Calculated properties

With r2SCAN ΔSCF, we obtain for a Ga atom (with a share of the trapped electrons; neighbours O at 1.88, 1.91 and 1.96 Å; nearest metal Zn at 2.36 Å; 3.47 Å from the defect) at interstitial H (charge -1; as a hydroxyl; nearest metals Zn at 2.2 Å, Ga at 2.6 Å, Ga at 2.7 Å, Ga at 2.8 Å and Ga at 2.9 Å) in amorphous Ga-Zn oxide (Ga:Zn = 5:1) (remark: not checked against measurements; a learned potential made the glass; metals trap two of the electrons; includes a lasting rearrangement of the glass; without the cell's charged background, about 0.2 eV higher per unit of positive charge) a Ga 2p XPS binding energy shift vs. the mean over Ga atoms in the defect-free film of -0.54 eV.

With rev-vdW-DF2, we obtain for Mo_5 on clean monoclinic WO$_3$(001) (lowest form found, unreacted with the surface) (remark: the same calculation in r2SCAN+rVV10 missed its lab check; an atom lies within the surface; includes the cost of raising sunken adatoms to the surface; rests on an intact structure that is metastable against reacting with the surface) an E$_b$/n relative to isolated adatoms (positive = attractive) of -0.14 eV.

Calculations on an O atom (bonded to 1 Ga and 2 Zn at 1.80 to 1.91 Å) in non-crystalline Ga-Zn oxide of metal composition Ga:Zn = 1:1 (defect-free, quenched sample 8) with r²SCAN (remark: such values missed their lab check; a learned potential made the glass) yield a nuclear quadrupole coupling constant C_Q of ¹⁷O of 5.04 MHz and an electric field gradient asymmetry parameter of 0.10.

With PBEsol on rescaled r2SCAN geometries, we obtain for ditantalum silicide (Ta$_2$Si) in I4/mcm (remark: not checked against measurements) a bulk ballistic conductance per unit area along [1-1-1] at 300 K of 0.442 ×10¹⁵ S/m².

With harmonic transition-state theory on rev-vdW-DF2, we obtain for the reaction Al(C2H5)* + H* → Al* + C2H6* on Al-terminated D023-ZrAl3(110) (remark: this method missed its lab check on barriers) a log10 of the forward reaction rate per site in s⁻¹ at unit coverages and 200 °C of -5.6, a log10 of the forward reaction rate per site in s⁻¹ at unit coverages and 300 °C of -2.3, a log10 of the forward reaction rate per site in s⁻¹ at unit coverages and 400 °C of 0.0 and a log10 of the backward rate constant in site⁻¹ s⁻¹ at 300 °C and unit coverages of -3.5.

Calculations on a recoiling Sb atom in antimony tritelluride (Sb$_2$Te$_3$) (tetradymite structure, bonded to 6 Te, 140-atom cell at 0 K, at r2SCAN+rVV10's lattice, kicked along [-0.84 1 -0.16 -0.28], 14° from pointing at a bonded neighbour, on a line that passes 0.8 Å from the Te atom 3.1 Å ahead) with r2SCAN molecular dynamics yield a greatest distance of the primary recoil atom from its original site for an initial kinetic energy of 6.91 eV of 1.32 Å, a greatest distance of the primary recoil atom from its original site for an initial kinetic energy of 9.95 eV of 1.54 Å, a greatest distance of the primary recoil atom from its original site for an initial kinetic energy of 10.9 eV of 1.61 Å and a greatest distance of the primary recoil atom from its original site for an initial kinetic energy of 11.9 eV of 1.69 Å.

Calculations on gaseous BCl2(SMe) (name: dichloro(methanethiolato)borane) with G0W0@ωB97X-D3(BJ)//ωB97X-D3(BJ) (remark: not checked against measurements) yield a negative of the energy of occupied level 10 relative to vacuum, counted from the highest, degenerate levels grouped of 21.5 eV, a negative of the energy of occupied level 11 relative to vacuum, counted from the highest, degenerate levels grouped of 24.8 eV, a negative of the energy of occupied level 12 relative to vacuum, counted from the highest, degenerate levels grouped of 25.4 eV and a negative of the energy of occupied level 13 relative to vacuum, counted from the highest, degenerate levels grouped of 26.5 eV.

Calculations on the band of the Mo-Cl stretch of Cl bonded to Mo (one mode per cell) at the reacting site after the step MoOCl4 → MoOCl3* + Cl* on clean Ir(111) (1.0 nm² cell) with r2SCAN+rVV10 (remark: such values missed their lab check in r2SCAN+rVV10; the product may have lower forms) yield a harmonic frequency ω of 387 cm⁻¹.

With ωB97M-V//ωB97X-D3(BJ), we obtain for the gas-phase dissociation PMe2(SiMe3)⁺ → PMe2 + SiMe3⁺ (remark: not checked against measurements) a dissociation energy D_0 of 1.89 eV.

With GGA-PBEsol, we obtain for zinc(II) oxide (ZnO) in P6$_3$mc (wurtzite structure, under a constant hydrostatic pressure of 4 GPa, in shear on (0001) along [1-100], other stresses relaxed, stress and strain counted from the hydrostatic state) a shear stress (true) at 1.4% applied shear strain of 0.47 GPa, a shear stress (true) at 3.5% applied shear strain of 1.16 GPa, a shear stress (true) at 7% applied shear strain of 2.28 GPa, a shear stress (true) at 10.5% applied shear strain of 3.34 GPa, a shear stress (true) at 14% applied shear strain of 4.30 GPa and a shear stress (true) at 17.5% applied shear strain of 5.12 GPa.

Calculations on the bond-breaking step CH$_3$CH(CH$_3$)OH* → CH$_3$C(CH$_3$)OH* + hydrogen adatom on rhodium (111) with a preadsorbed PF$_3$ density of 3.0 nm⁻² (1.01 nm² cell) with optB88-vdW//rev-vdW-DF2 (remark: the same calculation in rev-vdW-DF2 missed its lab check on clean surfaces' barriers) yield an activation energy from the adsorbed reactant of 0.90 eV and a change in apparent activation energy relative to the clean surface, both measured from the gas phase of -0.22 eV.

Calculations on Zn on Ga's site in beta-Ga2O3 in C2/m (on the Ga site with 4 O neighbours at a mean 1.84 Å, net spin 2 μB at charge +1 and 1 μB at charge 0, in a metastable form at charge 0) with DD-r2SCAN yield a (1+/0) charge transition level above the VBM of 1.43 eV and a (1+/0) charge transition level below the CBM of 4.11 eV.

Calculations on one impact of a neutral 50 eV Ar atom on clean Cu(111) (incident at 55° from the normal, on a line that passes 1.26 Å from Cu at the top and 0.38 Å from Cu at the top, slab at 0 K, depths below the host's highest atom, negative above it) with r2SCAN molecular dynamics (remark: one trajectory, not a mean) yield a kinetic energy (KE) of the bombarding particle after 0.8 fs of 50.03 eV, a kinetic energy (KE) of the bombarding particle after 5 fs of 49.99 eV, a kinetic energy (KE) of the bombarding particle after 9.2 fs of 49.93 eV, a kinetic energy (KE) of the bombarding particle after 13.4 fs of 49.77 eV, a kinetic energy (KE) of the bombarding particle after 17.6 fs of 49.41 eV and a kinetic energy (KE) of the bombarding particle after 21.8 fs of 48.50 eV.

With PBEsol ΔSCF on r2SCAN geometries, we obtain for an N atom (bonded to 6 Ti at 2.08 to 2.20 Å; 3.0 Å from the defect's centre; 2.1 Å into the electrode from the electrode's outer plane) at an N vacancy (4.2 Å into the electrode from the electrode's outer plane) in a stack of TiN(001)/m-HfO$_2$(010)/TiN(001) stack (remark: atoms' shifts narrowly missed their lab check; one small model of the interface; the stack has a lower, rebuilt form) a N 1s core-electron binding energy (CEBE) from the Fermi level, with one-line calibration to experiment of 397.41 eV, a N 1s XPS peak shift on the binding-energy scale, measured from the mean position inside the defect-free electrode of 0.15 eV, an initial-state contribution to the N 1s core-level shift relative to the mean line position inside the electrode without the defect of 0.10 eV and a core-hole relaxation part of the N 1s chemical shift with respect to the average line inside the electrode in the pristine structure of 0.05 eV.

With r2SCAN+rVV10//rev-vdW-DF2, we obtain for the reaction Mo((CH3)3CN)2Cl2* → Mo((CH3)3CN)2Cl* + Cl* on Mo(110) precovered with 9.1 NH per nm² (1.75 nm² cell) (remark: the same calculation in rev-vdW-DF2 missed its lab check on clean surfaces' barriers; the layer rearranges into a higher form than its reference, and a lower one may exist; the layer has a lower arrangement that the search missed; the barrier may be far too high, as the path may not begin at the reactant's lowest pose; no saddle was found on the path) a peak energy of the proposed reaction pathway with respect to the adsorbed reactant of 0.44 eV.

Calculations on the first intermediate on the aqueous Si–N cleavage pathway for NH$_3$-assisted water attack on the silicon nitride cluster SiH(OH)$_2$-NHSiH$_3$ (3 further explicit waters, etchant at 1 mol/L, associative path; at this point: adduct) with B3LYP-D4/C-PCM yield a d(Si–N) for the bond to the leaving group of 1.764 Å.

With DD-PBE0 on HSE06 geometries, we obtain for the complex formed by substitutional Zn on the Al site and substitutional Si on the Al site in alpha-aluminium oxide in R-3c (charge +1, spin 1/2, about C1 symmetry, nucleus: Al with 6 O at 1.85 to 1.97 Å, 1.86 Å from the atom with the most spin) a ²⁷Al nuclear quadrupole coupling constant (NQCC) of 2.95 MHz and a site spin magnetisation (Voronoi-cell integration) of -0.004 electrons.

Calculations on Sn on Si's site next to interstitial Cu in α-quartz SiO2 in P3221 (charge +2, spin 1/2, about C1 symmetry, nucleus: Cu with 4 O at 1.87 to 2.22 Å, part of the defect and with the most spin) with DD-PBE0 on HSE06 geometries yield a site spin magnetisation (Voronoi-cell integration) of 0.852 electrons.

With r2SCAN+rVV10//rev-vdW-DF2, we obtain for the reaction ZrCpCl3* → ZrCl3* + (Cp)* on Si-terminated ZrSi2(021) (axes c < a < b) (remark: the same calculation in rev-vdW-DF2 missed its lab check) an activation energy from the adsorbed reactant of 1.65 eV and a transition-state level on the energy profile, with the gas-phase reactant as zero of 0.11 eV.

With LAK on r2SCAN geometries, we obtain for an O atom (bonded to 2 Ga and 2 Zn; 3.81 Å from the defect) at interstitial H (charge -1; as a hydroxyl; nearest metals Zn at 2.3 Å, Zn at 2.4 Å, Ga at 2.6 Å, Zn at 2.8 Å and Ga at 3.1 Å) in amorphous indium gallium zinc oxide with an atomic ratio of In:Ga:Zn = 1:2:1 (remark: such values missed their lab check; a learned potential made the glass; metals trap two of the electrons, and in HSE06 such forms are almost never as stable as charge +1; the sign means little, as η is near 1) a nuclear quadrupole coupling constant C_Q of ¹⁷O of 2.06 MHz.

With DD-r2SCAN, we obtain for the complex formed by a vacancy on the F sublattice and substitutional La on the Ca site in α-calcium fluoride (in its lowest form at each charge) (remark: not checked against measurements) a relaxation volume for q = -1, E$_F$ at the VBM of 18.9 Å^3 and a relaxation volume for q = -1, E$_F$ at the CBM of 7.5 Å^3.

With HISS + one-dimensional multiphonon theory with HSE06 coupling, we obtain for substitutional N on the O site in cubic yttrium(III) oxide in Ia-3 (net spin 0 μB at charge +1 and 1 μB at charge 0) (remark: one charge is never the lowest (negative U); the spin is unsure; a lower electronic state was found; the carrier changes its orbital on the way; one vibration describes it poorly; the host also self-traps holes; such values missed their lab check badly, and real capture can be far faster) a hole-capture cross section of the 0 charge state at 300 K, direct multiphonon process of 4.8e-15 cm².

Calculations on [Hf(C$_9$H$_6$NO)(OH)$_3$(H$_2$O)](aq) (distorted octahedral, singlet, ligand bound by 1 phenolic O and 1 ring N; ligand, in any protonation state: 8-hydroxyquinolinate) with ωB97M-V/SMD//B3LYP-D4 with no outer waters yield a Wiberg bond order of the Hf–O bond to the ligand's phenolic group of 0.56, a Hf–N(ring) Wiberg bond index of 0.31, a WBI_min(Hf–OH) of 0.81, a largest Hf–O(hydroxo) Wiberg bond index of 0.85 and a Hf–OH₂ bond order (Wiberg) of 0.28.

Calculations on the elementary step HI_ad → H_ad + I_ad on the Ru(0001) surface in the presence of 2.9 coadsorbed CH$_2$CHCH$_2$ per nm² (1.02 nm² cell) with rev-vdW-DF2 (remark: this method missed its lab check on clean surfaces' barriers) yield an activation energy from the adsorbed reactant of 0.19 eV and a reverse activation barrier from the separately adsorbed products of 2.51 eV.

With a mean-field microkinetic model on rev-vdW-DF2 (worse than guessing on published processes), we obtain for thermal (non-plasma) ALD of Ni onto Ni(111) with sequential Ni(tmeda)Cl$_2$ and HCOOH exposures, Ni(tmeda)Cl$_2$ first (doses: 10 Pa for 2 s then 100 Pa for 10 s, with 5 s purges, tmeda: tetramethylethylenediamine) (remark: this model missed its lab check; may miss an oxide, with no Hubbard U; the model has no sink for the precursor's carbon, so any that stays limits growth; no growth of Ni; that may be false, as this functional puts deposition too far uphill) a net areal density of Ni atoms added per cycle at 100 °C of 0.00 atoms/nm² and a net areal density of Ni atoms added per cycle at 200 °C of 0.029 atoms/nm².

With PBEsol on r2SCAN geometries, we obtain for a substitutional Na impurity in elemental silver (Ag) in Fm-3m (remark: not checked against measurements) a solution energy of Na relative to bulk Na of 0.16 eV.

With r2SCAN+rVV10, we obtain for polar orthorhombic (Pca21) Hf$_{0.5}$Zr$_{0.5}$O$_2$ with Ba on 6.25% of the cation sites and W on 6.25% of the cation sites (stress-free, one quasi-random Hf14Zr14Ba2W2O64 cell) a mass density ρ of 8.139 g/cm³ and an effective polar optical phonon frequency of 264 cm⁻¹.

With PBE0-D3(BJ)/SMD//B3LYP-D4, we obtain for the gallium silicate wet-etch step in which aqueous OH⁻ cleaves the Ga–O bond of the model cluster [Ga(OH)$_3$-OSi(OH)$_3$]⁻ (3 further explicit waters, etchant at 1 mol/L, hydrolysis) (remark: this method missed its lab check; continuum solvation is poor at so high a charge; includes the metal's uptake of water; the metal may hold too few waters; forms with a further bridge, which can be much lower, were left out) a Gibbs energy of the activated complex for gallium–oxygen bond rupture minus that of the isolated reactants at 25 °C of 31.7 kJ/mol.

With r2SCAN+rVV10, we obtain for an As dangling bond (back-bonds to one As, one Ga and one In) near Al$_2$O$_3$ on In$_{0.5}$Ga$_{0.5}$As(001) with an As-terminated surface (1.4 Å into the In0.5Ga0.5As from interface 2, the lower As-terminated (001) face of In0.5Ga0.5As against Al2O3, total charge 0, reaction: among the atoms of As-H + HF, a step that breaks As-H, As-H and Al-F and forms As-F and H-H) (remark: one path at one site in one model; the end is hardly a minimum; not checked against measurements) an energy of the final state relative to the initial state of 2.13 eV.

Calculations on an ordered monolayer of the carboxylic acid C12H22O2 (R-COOH → RCOO* + ½ H2, R = undec-10-enyl) on bare RuAl(110) (5.32 molecules per nm², 2 per cell) with optB88-vdW on rev-vdW-DF2 geometries (remark: not checked against measurements; r2SCAN+rVV10's magnetism here may be an artefact) yield a ΔE$_{rxn}$ per molecule (vs uncoated surface + gas, negative if favourable) of -2.71 eV.

Calculations on a Zn atom (bonded to 4 O; 3.59 Å from the defect) at an O vacancy (charge +2; the missing O was bonded to 1 In and 3 Ga; nearest metals Ga at 2.1 Å, Ga at 2.2 Å, Ga at 2.3 Å, In at 2.5 Å and Ga at 3.1 Å) in amorphous In-Ga-Zn oxide (In:Ga:Zn = 1:4:1) with r²SCAN (remark: not checked against measurements; a learned potential made the glass; includes a lasting rearrangement of the glass; without the cell's charged background, about 0.2 eV higher per unit of positive charge; with the core hole its sign may differ) yield an initial-state zinc 1s core-electron binding energy minus its mean value in the film without defects of 0.19 eV and a ΔE$_B$(Zn 1s, initial state) with respect to the same site in the defect-free cell of 0.20 eV.

Calculations on one Xe atom in GeS$_2$ with an amorphous structure (at one cell's lowest site, centred 2.87 Å from the nearest atom of the undisturbed glass, closest contact Xe to S 3.55 Å, at rest) with r2SCAN+rVV10 (remark: a learned potential made the glass) yield a q$_{Bader}$(Xe) of 0.02 e, a maximum atomic displacement of the glass of 0.82 Å and a strain energy of the glass network of 0.23 eV.